Au8In3Bi [P-6m2] by vdW-DF-C09 -> calculated band gap 0.0 eV
beta-cobalt aluminide, under 6 GPa pressure by DFT-r2SCAN -> calculated band gap 0.0 eV [expt.: CoAl (Pm-3m) at ambient pressure: band gap 0 eV (metallic, no gap)]
B2 MgAu [Pm-3m], at 5 GPa by DFT (LDA) -> calculated band gap 0.0 eV
CLLC (Cs$_{2}$LiLaCl$_{6}$) [P4/mmm], P4/mmm ordering, 33% unlike pairs by LDA (VWN) -> calculated band gap 2.9 eV
Fe2GaN3 [Imm2], +2.4% biaxial strain in the (100) plane by DFT-PBEsol -> calculated band gap 0.0 eV
S$_{5}$Se$_{3}$SnW$_{3}$ [P3m1], under uniaxial strain of -4.5% in the [11$\bar{2}$0] direction, other dimensions fixed by PBE+D3(BJ) -> calculated band gap 0.0 eV
GeHf$_{3}$O$_{8}$ [P312] by PBE0@PBE -> calculated band gap 7.0 eV
ordered ZrS$_{0.5}$SeTe$_{0.5}$ [P3m1], with the lattice vectors of Mo$_{2}$SSe$_{2}$Te by DFT-r2SCAN -> calculated band gap 0.0 eV
NaSSbTe [Pmm2] by DFT-PBE -> calculated band gap 0.0 eV
cesium lead iodide (CsPbI$_{3}$) [I4/mcm] by HSE06@PBE -> calculated band gap 1.8 eV
strontium selenide (SrSe) [Fm$\bar{3}$m], with the lattice vectors of SrTe by HSE06@PBE -> calculated band gap 2.9 eV [expt.: unstrained SrSe (NaCl structure, Fm-3m): band gap 3.81 eV (2 K, indirect, X-Gamma)]
inverse trirutile Cr$_{2}$O$_{6}$Te by DFT-PBE (remark: not the ground state) -> calculated band gap 0.0 eV